Simulation summary

HSE06 on r²SCAN geometries run on amorphous InGaZnO4 quenched at 3 K/ps, O atom (bonded to 2 In, 1 Ga and 1 Zn; 2.96 Å from the defect) at an O vacancy (charge +2; the missing O was bonded to 1 In, 1 Ga and 2 Zn; nearest metals Zn at 2.1 Å, Zn at 2.2 Å, Ga at 2.2 Å, In at 2.3 Å and Ga at 2.9 Å) (remark: such values missed their lab check; a learned potential made the glass) finished: C_Q (e²qQ/h) of ¹⁷O = -2.35 MHz
HSE06 on r²SCAN geometries run on amorphous InGaZnO_x (In/Ga/Zn molar ratio 2/1/3), O atom (bonded to 1 In, 1 Ga and 2 Zn at 1.92 to 2.23 Å), defect-free, quenched sample 1 (remark: such values missed their lab check; a learned potential made the glass; the sign means little, as η is near 1) finished: C_Q (e²qQ/h) of ¹⁷O = 2.10 MHz
LAK on r²SCAN geometries run on amorphous InGaZnO_x (In/Ga/Zn molar ratio 1/1/4), O atom (bonded to 1 Ga and 2 Zn; 2.65 Å from the defect) at interstitial H (charge -1; as a hydroxyl; nearest metals Zn at 2.4 Å, Zn at 2.5 Å, Ga at 2.5 Å, Ga at 2.8 Å and In at 3.2 Å) (remark: such values missed their lab check; a learned potential made the glass; it may ionize in a larger cell; metals trap two of the electrons, and in HSE06 such forms are almost never as stable as charge +1; includes a lasting rearrangement of the glass) finished: C_Q (e²qQ/h) of ¹⁷O = -3.50 MHz
LAK on r²SCAN geometries run on amorphous InGaZnO_x (In/Ga/Zn molar ratio 5/1/6), O atom (bonded to 4 In; 3.22 Å from the defect) at interstitial H (charge -1; as H on metal; nearest metals Zn at 1.7 Å, Zn at 1.7 Å, Zn at 1.8 Å, In at 2.9 Å and Zn at 3.3 Å) (remark: such values missed their lab check; a learned potential made the glass; usually not the lowest form at this charge; includes a lasting rearrangement of the glass) finished: C_Q (e²qQ/h) of ¹⁷O = -1.09 MHz
LAK on r²SCAN geometries run on amorphous InGaZnO_x (In/Ga/Zn molar ratio 3/1/2), O atom (bonded to 1 In, 1 Ga and 1 Zn; 3.12 Å from the defect) at interstitial H (charge +1; as a hydroxyl; nearest metals Zn at 2.5 Å, In at 2.5 Å, Zn at 2.7 Å, In at 2.8 Å and Ga at 3.5 Å) (remark: such values missed their lab check; a learned potential made the glass; includes a lasting rearrangement of the glass; the sign means little, as η is near 1) finished: C_Q (e²qQ/h) of ¹⁷O = -3.91 MHz
r²SCAN run on amorphous InGaZnO_x (In/Ga/Zn molar ratio 2/3/1), O atom (bonded to 2 In, 1 Ga and 1 Zn; 3.98 Å from the defect) at interstitial H (charge -1; as a hydroxyl; nearest metals Ga at 2.3 Å, Ga at 2.4 Å, Ga at 2.5 Å, In at 2.5 Å and In at 2.8 Å) (remark: such values missed their lab check; a learned potential made the glass; it may ionize in a larger cell; metals trap two of the electrons, and in HSE06 such forms are almost never as stable as charge +1) finished: C_Q (e²qQ/h) of ¹⁷O = -3.33 MHz, asymmetry parameter η of the electric field gradient tensor = 0.03
r²SCAN run on amorphous InGaZnO_x (In/Ga/Zn molar ratio 2/1/1), O atom (bonded to 2 In and 2 Zn; 3.52 Å from the defect) at an O vacancy (charge +2; the missing O was bonded to 1 In, 1 Ga and 2 Zn; nearest metals Zn at 1.9 Å, In at 2.4 Å, Zn at 2.8 Å, Ga at 2.8 Å and Ga at 3.6 Å) (remark: such values missed their lab check; a learned potential made the glass; includes a lasting rearrangement of the glass) finished: C_Q (e²qQ/h) of ¹⁷O = 1.71 MHz, asymmetry parameter η of the electric field gradient tensor = 0.30
HSE06 on r²SCAN geometries run on amorphous InGaZnO_x (In/Ga/Zn molar ratio 1/3/2), O atom (bonded to 1 In, 1 Ga and 2 Zn; 3.71 Å from the defect) at an O vacancy holding one H (charge +1; as H on metal; the missing O was bonded to 1 In, 1 Ga and 2 Zn; nearest metals Ga at 1.8 Å, Zn at 1.9 Å, In at 2.4 Å, Zn at 2.6 Å and Ga at 3.6 Å) (remark: such values missed their lab check; a learned potential made the glass) finished: C_Q (e²qQ/h) of ¹⁷O = -2.88 MHz
HSE06 on r²SCAN geometries run on amorphous oxide of In and Ga in the atomic ratio 2:1, O atom (bonded to 4 In at 2.12 to 2.45 Å), defect-free, quenched sample 1 (remark: such values missed their lab check; a learned potential made the glass) finished: C_Q (e²qQ/h) of ¹⁷O = 3.38 MHz
HSE06 on r²SCAN geometries run on amorphous InGaZnO_x (In/Ga/Zn molar ratio 1/1/2), O atom (bonded to 1 In, 1 Ga and 2 Zn; 3.86 Å from the defect) at an O vacancy holding two H (charge +2; as one H on metal and a hydroxyl; the missing O was bonded to 1 In and 3 Zn; nearest metals Zn at 2.0 Å, Zn at 2.0 Å, In at 2.1 Å, Zn at 2.4 Å and Zn at 3.6 Å) (remark: such values missed their lab check; a learned potential made the glass) finished: C_Q (e²qQ/h) of ¹⁷O = -2.83 MHz
HSE06 on r²SCAN geometries run on amorphous InGaZnO_x (In/Ga/Zn molar ratio 5/1/3), O atom (bonded to 4 In; 2.85 Å from the defect) at an O vacancy (charge +2; the missing O was bonded to 2 In and 1 Zn; nearest metals Zn at 2.0 Å, In at 2.4 Å, In at 2.5 Å, In at 3.4 Å and In at 3.5 Å) (remark: such values missed their lab check; a learned potential made the glass) finished: C_Q (e²qQ/h) of ¹⁷O = -2.95 MHz
r²SCAN run on amorphous In-Zn oxide (In:Zn = 1:3), O atom (bonded to 1 In and 3 Zn; 3.94 Å from the defect) at interstitial H (charge +1; as a hydroxyl; nearest metals Zn at 2.3 Å, Zn at 2.4 Å, Zn at 2.4 Å, Zn at 2.6 Å and Zn at 2.6 Å) (remark: such values missed their lab check; a learned potential made the glass) finished: C_Q (e²qQ/h) of ¹⁷O = -2.86 MHz, asymmetry parameter η of the electric field gradient tensor = 0.89
LAK on r²SCAN geometries run on amorphous InGaZnO_x (In/Ga/Zn molar ratio 1/4/1), O atom (bonded to 1 In, 1 Ga and 1 Zn; 2.82 Å from the defect) at an O vacancy holding one H (charge -1; as H on metal; the missing O was bonded to 3 Ga; nearest metals Ga at 1.5 Å, Ga at 1.6 Å, Ga at 2.1 Å, Ga at 2.7 Å and Ga at 3.4 Å) (remark: such values missed their lab check; a learned potential made the glass; metals trap two of the electrons, and in HSE06 such forms are almost never as stable as charge +1) finished: C_Q (e²qQ/h) of ¹⁷O = 4.03 MHz
r²SCAN run on amorphous oxide of Ga and Zn in the atomic ratio 5:1, O atom (bonded to 4 Ga; to 3 Ga without the defect; 3.47 Å from the defect) at an O vacancy holding one H (charge -1; as H on metal; the missing O was bonded to 3 Ga; nearest metals Ga at 1.5 Å, Ga at 1.7 Å, Ga at 2.1 Å, Ga at 3.2 Å and Ga at 3.4 Å) (remark: such values missed their lab check; a learned potential made the glass; metals trap two of the electrons, and in HSE06 such forms are almost never as stable as charge +1) finished: C_Q (e²qQ/h) of ¹⁷O = -2.83 MHz, asymmetry parameter η of the electric field gradient tensor = 0.59
LAK on r²SCAN geometries run on amorphous In-Ga-Zn oxide (In:Ga:Zn = 1:2:1), O atom (bonded to 1 Ga and 2 Zn; 3.15 Å from the defect) at interstitial H (charge -1; as a hydroxyl; nearest metals Ga at 2.4 Å, Zn at 2.5 Å, Zn at 2.5 Å, In at 2.6 Å and Ga at 2.8 Å) (remark: such values missed their lab check; a learned potential made the glass; metals trap two of the electrons, and in HSE06 such forms are almost never as stable as charge +1) finished: C_Q (e²qQ/h) of ¹⁷O = 4.84 MHz
HSE06 on r²SCAN geometries run on amorphous oxide of In and Zn in the atomic ratio 1:5, O atom (bonded to 1 In and 3 Zn; 2.73 Å from the defect) at an O vacancy holding two H (charge 0; as two H on metals; the missing O was bonded to 3 In; nearest metals In at 2.0 Å, In at 2.3 Å, In at 2.8 Å, Zn at 3.5 Å and Zn at 3.6 Å) (remark: such values missed their lab check; a learned potential made the glass) finished: C_Q (e²qQ/h) of ¹⁷O = 3.51 MHz
r²SCAN run on non-crystalline In2O3, O atom (bonded to 4 In; 2.78 Å from the defect) (the higher in coupling of 2 such) at interstitial H (charge -1; as H on metal; nearest metals In at 1.8 Å, In at 2.3 Å, In at 2.5 Å, In at 2.5 Å and In at 3.2 Å) (remark: such values missed their lab check; a learned potential made the glass; usually not the lowest form at this charge) finished: C_Q (e²qQ/h) of ¹⁷O = 4.14 MHz, asymmetry parameter η of the electric field gradient tensor = 0.27
r²SCAN run on amorphous Ga2O3, O atom (bonded to 4 Ga; 2.77 Å from the defect) at an O vacancy holding one H (charge -1; as H on metal; the missing O was bonded to 3 Ga; nearest metals Ga at 1.6 Å, Ga at 1.6 Å, Ga at 2.1 Å, Ga at 3.3 Å and Ga at 3.4 Å) (remark: such values missed their lab check; a learned potential made the glass; metals trap two of the electrons, and in HSE06 such forms are almost never as stable as charge +1) finished: C_Q (e²qQ/h) of ¹⁷O = -3.06 MHz, asymmetry parameter η of the electric field gradient tensor = 0.10
r²SCAN run on amorphous oxide of In and Ga in the atomic ratio 3:1, O atom (of a hydroxyl; neighbours In at 2.19 Å (which has 6 O), In at 2.29 Å (6 O), In at 2.33 Å (6 O); H at 0.992 Å; 0.99 Å from the defect) at interstitial H (charge +1; as a hydroxyl; nearest metals In at 2.7 Å, In at 2.8 Å, In at 2.8 Å, In at 3.0 Å and In at 3.0 Å) (remark: such values missed their lab check; a learned potential made the glass; includes a lasting rearrangement of the glass) finished: C_Q (e²qQ/h) of ¹⁷O = -4.73 MHz, asymmetry parameter η of the electric field gradient tensor = 0.10
r²SCAN run on amorphous oxide of In and Zn in the atomic ratio 1:2, O atom (bonded to 1 In and 3 Zn; 3.58 Å from the defect) at an O vacancy holding one H (charge +1; as H on metal; the missing O was bonded to 2 In and 2 Zn; nearest metals Zn at 2.0 Å, Zn at 2.1 Å, In at 2.1 Å, In at 2.4 Å and Zn at 3.4 Å) (remark: such values missed their lab check; a learned potential made the glass) finished: C_Q (e²qQ/h) of ¹⁷O = 2.62 MHz, asymmetry parameter η of the electric field gradient tensor = 0.12
HSE06 on r²SCAN geometries run on amorphous In-Ga-Zn oxide (In:Ga:Zn = 2:2:1), O atom (bonded to 1 In, 1 Ga and 2 Zn at 1.86 to 2.16 Å), defect-free, quenched sample 8 (remark: such values missed their lab check; a learned potential made the glass) finished: C_Q (e²qQ/h) of ¹⁷O = 2.89 MHz
r²SCAN run on amorphous InGaZnO_x (In/Ga/Zn molar ratio 2/1/2), O atom (bonded to 1 In and 3 Zn at 1.92 to 2.05 Å), defect-free, quenched sample 1 (remark: such values missed their lab check; a learned potential made the glass) finished: C_Q (e²qQ/h) of ¹⁷O = 1.57 MHz, asymmetry parameter η of the electric field gradient tensor = 0.89
HSE06 on r²SCAN geometries run on amorphous In-Ga-Zn oxide (In:Ga:Zn = 4:1:1), O atom (bonded to 3 In and 1 Zn; 2.89 Å from the defect) at interstitial H (charge -1; as H on metal; nearest metals In at 1.8 Å, In at 2.5 Å, In at 2.9 Å, Zn at 3.3 Å and Zn at 3.5 Å) (remark: such values missed their lab check; a learned potential made the glass; usually not the lowest form at this charge; includes a lasting rearrangement of the glass) finished: C_Q (e²qQ/h) of ¹⁷O = -2.74 MHz
HSE06 on r²SCAN geometries run on amorphous oxide of In and Ga in the atomic ratio 1:2, O atom (bonded to 1 In and 2 Ga; 3.08 Å from the defect) at an O vacancy holding one H (charge -1; as H on metal; the missing O was bonded to 2 In and 2 Ga; nearest metals Ga at 1.9 Å, Ga at 2.4 Å, In at 2.5 Å, In at 2.6 Å and In at 2.7 Å) (remark: such values missed their lab check; a learned potential made the glass; metals trap two of the electrons, and in HSE06 such forms are almost never as stable as charge +1) finished: C_Q (e²qQ/h) of ¹⁷O = 4.36 MHz
HSE06 on r²SCAN geometries run on amorphous oxide of Ga and Zn in the atomic ratio 1:5, O atom (bonded to 1 Ga and 3 Zn; 3.14 Å from the defect) at an O vacancy (charge +2; the missing O was bonded to 4 Zn; nearest metals Zn at 2.1 Å, Zn at 2.3 Å, Zn at 2.3 Å, Zn at 2.4 Å and Zn at 2.9 Å) (remark: such values missed their lab check; a learned potential made the glass) finished: C_Q (e²qQ/h) of ¹⁷O = -2.23 MHz
LAK on r²SCAN geometries run on amorphous In-Ga oxide (In:Ga = 1:1), O atom (bonded to 2 In and 2 Ga; 2.72 Å from the defect) at an O vacancy (charge 0; the missing O was bonded to 1 In and 2 Ga; nearest metals Ga at 1.7 Å, Ga at 1.7 Å, In at 2.5 Å, In at 2.9 Å and Ga at 3.2 Å) (remark: such values missed their lab check; a learned potential made the glass) finished: C_Q (e²qQ/h) of ¹⁷O = -0.86 MHz
HSE06 on r²SCAN geometries run on amorphous oxide of In and Zn in the atomic ratio 1:1, O atom (neighbours Zn at 2.07 Å (which has 4 O), In at 2.13 Å (5 O), In at 2.14 Å (5 O), In at 2.14 Å (5 O); 2.26 Å from the defect) at an O vacancy (charge +2; the missing O was bonded to 4 In; nearest metals In at 2.3 Å, In at 2.3 Å, In at 2.3 Å, In at 2.5 Å and In at 3.3 Å) (remark: such values missed their lab check; a learned potential made the glass; the structure isn't a minimum in HSE06; includes a lasting rearrangement of the glass; the sign means little, as η is near 1) finished: C_Q (e²qQ/h) of ¹⁷O = 2.02 MHz, asymmetry parameter η of the electric field gradient tensor = 0.86